r2SCAN+rVV10 gives a Si atom (bonded to O and 3 C) of intact adsorbed SiMe3(OH) on amorphous HfO₂ with 6.7 OH groups/nm² (adsorbed at an areal density of 0.84/nm²) (remark: one small patch, and a learned potential made the glass) a d_Si-O of 1.68 Å, a minimum Si–C bond length of 1.86 Å, a maximum bond distance r_max(Si–C) of 1.87 Å and a vertical offset Δz from the highest non-H atom of the pre-adsorption surface of 0.0 Å.